1. α-AlF3(01-12) plus one AlF3 unit, ligand transfer F* + SiCl4 → Cl* + SiFCl3, which hands Cl to the added Al atom (originally bonded to 5 F; already with 2 Cl in place of as many F), 1.92 nm² surface cell: r²SCAN+rVV10 (remark: other bonds change too; the product has a lower form) ΔZPE of reaction (separated reactants → separated products) -0.01 eV
2. α-cristobalite SiO2(101) with 4.9 F per nm², etch step (*O)3SiF + ClF3(g) → (*O)2SiF2 + *OClF2 (ClF3 breaking the Si-O back bond), 1.63 nm² cell: r²SCAN+rVV10 (remark: other bonds change too) ZPE(product) − ZPE(separated reactants) 0.03 eV
3. AlN glass, reaction Al-N + HBr → Al-Br + H-N of one molecule with one Al-N bond, at a typical 1.87 Å bond making Al–N–Al angles of 110° and 114°, target Al bonded to 4 N, leaving N to 3 Al: r²SCAN+rVV10 (remark: a learned potential made the glass; other bonds change too; the molecule falls apart with no barrier; the attacked bond doesn't fully break) ZPE-corrected minus uncorrected reaction energy (both measured from the free gas and the empty glass) 0.18 eV
4. amorphous InGaZnO4 surface with an OH density of 6.9 nm⁻², etch step HCl(g) → Cl (held as an anion, near the surface but with no covalent bond to it) + H (on 1 O) (HCl splitting its H-Cl bond, starting over Ga and O), 1.16 nm² surface cell: r²SCAN+rVV10 (remark: one patch of a glass that a learned potential made; the surface is metastable, as it has a lower form) ZPE(product) − ZPE(separated reactants) 0.14 eV